First-principles data

formula, space group, system, method, remark, lattice strain perpendicular to the (001) planes [%]
tetragonal MgZn2Se3, "I-4m2, tetragonal", -3% isotropic strain within the (001) plane, DFT (r2SCAN), -, 3.517
tetragonal Mg3BN3, "P4/mmm, tetragonal", -1% isotropic strain within the (001) plane, DFT (r2SCAN), -, 0.379
alpha-ZnP2, "P43212, tetragonal", +3% isotropic strain within the (001) plane, DFT (r2SCAN), -, -2.128
tetragonal CsLiMnTe2, "I-4m2, tetragonal", +0.8% isotropic strain within the (001) plane, hybrid DFT (HSE06), not the ground state, -0.614
MgCd2HgS4, I-42m, -0.5% biaxial strain in the (001) plane, DFT (r2SCAN), -, 0.725
MgHgTe2, P-4m2, +1% biaxial strain in the (001) plane, hybrid DFT (HSE06), -, -1.351
tetragonal AgCd2InS4, "I-42m, tetragonal", -4.5% isotropic strain within the (001) plane, DFT (r2SCAN), -, 6.556
tetragonal PtS, "P42/m, tetragonal", +0.75% isotropic strain within the (001) plane, hybrid DFT (HSE06), -, -0.614
LiNi2P2, I4/mmm, +3% biaxial strain in the (001) plane, DFT (r2SCAN), -, -2.127
tetragonal MgCu2GeTe4, "I-42m, tetragonal", +1.5% isotropic strain within the (001) plane, DFT (r2SCAN), -, -1.819
tetragonal LaOsSi3, "I4mm, tetragonal", -1% isotropic strain within the (001) plane, DFT (r2SCAN), -, 0.726
tetragonal In2AlAsSb2, "I-4m2, tetragonal", +3% isotropic strain within the (001) plane, DFT (r2SCAN), -, -3.149
KAuC2, P42/mmc, -2.4% biaxial strain in the (001) plane, DFT (r2SCAN), -, 1.746
Ca4La4IrRu, I4/mmm, -0.5% biaxial strain in the (001) plane, DFT (r2SCAN), -, 0.370
tetragonal Sc2GaN3, "I4/mmm, tetragonal", -1% isotropic strain within the (001) plane, hybrid DFT (HSE06), -, 0.792
K2TeBr4I2, I4/m, +1.5% biaxial strain in the (001) plane, DFT (r2SCAN), -, -1.260
tetragonal CuPt4, "I4/m, tetragonal", +0.8% isotropic strain within the (001) plane, DFT (r2SCAN), -, -1.227
tetragonal SrMgPtGe2, "I-4m2, tetragonal", +1.5% isotropic strain within the (001) plane, DFT (r2SCAN), -, -1.126
BeMgCd2Te4, P-42m, +0.8% biaxial strain in the (001) plane, DFT (r2SCAN), -, -1.015
tetragonal FeCoNi2, "P4/mmm, tetragonal", -1% isotropic strain within the (001) plane, DFT (r2SCAN), -, 0.969
tetragonal Fr2AsCl5, "I4mm, tetragonal", +0.75% isotropic strain within the (001) plane, DFT (r2SCAN), -, -0.723
stannite-type Cu2MnSnSe4, -, +1% isotropic strain within the (001) plane, DFT (r2SCAN), -, -1.287
tetragonal GeSi2, "I-4m2, tetragonal", -1% isotropic strain within the (001) plane, DFT (r2SCAN), -, 0.725
tetragonal BaMgZrSe4, "P4/nbm, tetragonal", +0.8% isotropic strain within the (001) plane, DFT (r2SCAN), -, -0.259